[optB88-vdW//rev-vdW-DF2] dissociation of adsorbed CH3CH(CH2)NCHCNC(CH2)CH2 into adsorbed CH3CH(CH)NCHCNC(CH2)CH2 and H on Ni(111) (remark: not checked against measurements): reaction energy (each species adsorbed separately) = -0.11 eV
[r2SCAN+rVV10] wurtzite-type AlN with dysprosium substituted on 33.3% of the cation sites, σ = 0, Al32Dy16N48 SQS (one configuration), homogeneous P reversal, wurtzite → h-BN-like → inverted wurtzite (remark: this method missed its lab check; real films switch at far lower fields): intrinsic coercive field from the path's steepest slope (forward) = 24.7 MV/cm, intrinsic coercive field from the path's steepest slope (backward) = 26.7 MV/cm
[r2SCAN+rVV10] Si(111) with one Cl bonded to every outermost Si atom, etch step (*Si)3SiCl + Cl(g) → (*Si)2SiCl2 + *Si• (Cl• breaking the Si-Si back bond), lateral cell area of 1.15 nm² (remark: without the halogen atom's spin-orbit coupling): zero-point correction to the adsorption energy before reaction = 0 eV, zero-point correction to the reaction energy (from the separated reactants to the product) = 0.03 eV
[PBEsol] Hf0.5Zr0.5O2:Al,F (P21/c monoclinic) with 12.5% cation-site Al and 6.25% anion-site F, cell and ions relaxed to zero stress, single Hf14Zr14Al4O60F4 SQS cell (remark: not checked against measurements): mean optical permittivity = 4.80
[binary-encounter-Bethe (BEB) theory on Hartree-Fock orbitals with an ωB97M-V threshold] gaseous CF3, name: trifluoromethyl radical (remark: not checked against measurements): total electron-impact ionization cross section at 100 eV = 4.27 Å², total electron-impact ionization cross section at 200 eV = 4.08 Å², total electron-impact ionization cross section at 500 eV = 2.78 Å², total electron-impact ionization cross section at 1000 eV = 1.80 Å²
[HSE06 ΔSCF] SiO2 on Si(110), Si atom (bonded to 3 Si at 2.35 to 2.37 Å; 0.0 Å from the defect's centre; 0.6 Å into the Si from the interface) at a Si dangling bond (backed by three Si, a centre of the Pb family) (charge -1; 0.6 Å into the Si from the interface) in a stack (remark: atoms' shifts narrowly missed their lab check; one small model of the interface; the frozen core made Si's shifts 12% too large in test molecules): core-level Si 2p binding-energy shift (relative to the same atom without the defect) = -1.57 eV
[rev-vdW-DF2] Co(CO)2 adsorbed on the Co/Si-terminated CoSi(100) surface (remark: this method missed its lab check): formation energy (against Co(s), CH4(g), H2O(g) and H2(g)) = 2.27 eV
[r2SCAN+rVV10//rev-vdW-DF2] the reaction RuOF* → RuO* + F* on Ru(0001) precovered with 23.6 B per nm², 1.02 nm² cell (remark: the same calculation in rev-vdW-DF2 missed its lab check on clean surfaces' barriers; the layer has a lower arrangement that the search missed; the surface itself rearranges; the search may have missed a lower arrangement of the layer; only an estimate, as no saddle converged): energy of the transition state less that on the clean surface, both relative to the gas = -2.43 eV
[HSE06 on r2SCAN geometries] non-crystalline In–Ga–Zn oxide with [In]:[Ga]:[Zn] = 4:1:1, O atom (bonded to 2 In and 1 Ga; 2.73 Å from the defect) at an O vacancy holding one H (charge -1; as H on metal; the missing O was bonded to 2 In and 1 Ga; nearest metals In at 1.7 Å, In at 1.8 Å, In at 2.1 Å, In at 3.0 Å and In at 3.6 Å) (remark: such values missed their lab check; a learned potential made the glass; it may ionize in a larger cell; metals trap two of the electrons, and in HSE06 such forms are almost never as stable as charge +1): quadrupole coupling C_Q of ¹⁷O = -3.78 MHz
[r2SCAN+rVV10] initially bare wurtzite ZnO(10-10), after adsorbing 6.0 HF per nm², 1.34 nm² cell (remark: a rebuilt layer, which a real surface needn't reach): mean Bader charge before the modification (surface O bonded to 1 H of the added atoms) = -1.24 e, mean Bader charge after the modification (surface O bonded to 1 H of the added atoms) = -1.28 e, mean length of the intact back bonds to Zn before the modification (surface O bonded to 1 H of the added atoms) = 1.885 Å, mean length of the intact back bonds to Zn after the modification (surface O bonded to 1 H of the added atoms) = 2.011 Å
[optB88-vdW//rev-vdW-DF2] loss of one Cl atom from adsorbed MoOCl4 to the Mo(110) surface, leaving MoOCl3* and Cl*, at an oxygen precoverage of 5.3 atoms per nm², simulation cell of 1.12 nm² in the surface plane (remark: the same calculation in rev-vdW-DF2 missed its lab check on clean surfaces' barriers; the layer rearranges into a higher form than its reference, and a lower one may exist; the clean surface's value is doubtful): energy of the transition state less that on the clean surface, both relative to the gas = 1.17 eV
[transition-state theory on RPBE//r2SCAN+rVV10] clean InN(10-10), reaction Si (adatom) + In (top layer) → Si (top layer) + In (adatom) (an adatom's exchange into the top layer), 1.61 nm² cell (remark: not checked against measurements; a carrier lies partly on the slab's underside; its electronic state is in doubt): log10 of the rate constant of crossing the barrier in s⁻¹ (from an intermediate, 400 °C) = 5.8, log10 of the rate constant of crossing the barrier in s⁻¹ (from an intermediate, 550 °C) = 7.0, log10 of the rate constant of crossing the barrier in s⁻¹ (from an intermediate, 700 °C) = 7.8